First-principles data

1. α-Al2O3 (R-3c, #167), C_i, charge +1, spin 1/2, about C1 symmetry, nucleus: Al with 6 O at 1.82 to 2.11 Å, 2.77 Å from the atom with the most spin: r²SCAN on HSE06 geometries (remark: this charge is never the stable one) ²⁷Al C_Q 5.02 MHz, Voronoi spin population of the atom 0.007 electrons